Computed values

[PBEsol] PdAg2GaF6 (P-1), (110) surface, 6.5 Å film: density of states within about 0.2 eV of the Fermi level = 0.421 states/eV per atom
[r2SCAN] Co8N (Fm-3m), (111) surface, 16.4 Å film: density of states within about 0.2 eV of the Fermi level = 0.798 states/eV per atom, spin polarisation near the Fermi level = -71.35 %, largest spin moment on one atom = 2.086 μB
[HISS] CaPtGe (P21/c), (001) surface, 7.0 Å film: density of states within about 0.2 eV of the Fermi level = 0.438 states/eV per atom
[HSE06] IrPdCuGa (F-43m): density of states within about 0.2 eV of the Fermi level = 0.252 states/eV per atom, mean Fermi velocity = 7.611 10⁵ m/s
[HSE12s] Pt4CuSn (100) (No. 12), 8.8 Å film: density of states within about 0.2 eV of the Fermi level = 0.387 states/eV per atom
[PBEsol] Ba2PtNi (11-20) (No. 160), 8.6 Å film: density of states within about 0.2 eV of the Fermi level = 0.958 states/eV per atom, spin polarisation near the Fermi level = -7.65 %, largest spin moment on one atom = 0.143 μB
[r2SCAN] ScRhCuAl (No. 216): density of states within about 0.2 eV of the Fermi level = 0.523 states/eV per atom, mean Fermi velocity = 5.653 10⁵ m/s
[r²SCAN+rVV10+SOC] AuAg2In (No. 119): density of states within about 0.2 eV of the Fermi level = 0.276 states/eV per atom, mean Fermi velocity = 13.26 10⁵ m/s
[TASK] IrCu (P4/nmm): density of states within about 0.2 eV of the Fermi level = 0.610 states/eV per atom, mean Fermi velocity = 3.825 10⁵ m/s
[r2SCAN] Sc4CoPd2Zn (No. 166): density of states within about 0.2 eV of the Fermi level = 0.570 states/eV per atom
[PBEsol] Nb5V (No. 12): density of states within about 0.2 eV of the Fermi level = 1.573 states/eV per atom, shear modulus (Hill average) = 27.90 GPa, Young's modulus (Hill average) = 79.62 GPa, Poisson's ratio (Hill average) = 0.427, longitudinal speed of sound in a polycrystal = 5.077 km/s, transverse speed of sound in a polycrystal = 1.813 km/s
[r²SCAN+D3(BJ)] CaCu4Zn4 (No. 87): density of states within about 0.2 eV of the Fermi level = 0.348 states/eV per atom
[r²SCAN+D3(BJ)-ATM] CaZnSn (110) (No. 216), 9.3 Å film (remark: doubtful): density of states within about 0.2 eV of the Fermi level = 0.085 states/eV per atom
[r²SCAN+rVV10] Ag2Al (C2/c), (001) surface, 11.5 Å film: density of states within about 0.2 eV of the Fermi level = 0.279 states/eV per atom
[HSE06] Nb3W2Mo4 (10-10) (No. 164), 7.8 Å film: density of states within about 0.2 eV of the Fermi level = 0.623 states/eV per atom
[PBEsol] Ag8In3 (100) (No. 12), 13.5 Å film: density of states within about 0.2 eV of the Fermi level = 0.339 states/eV per atom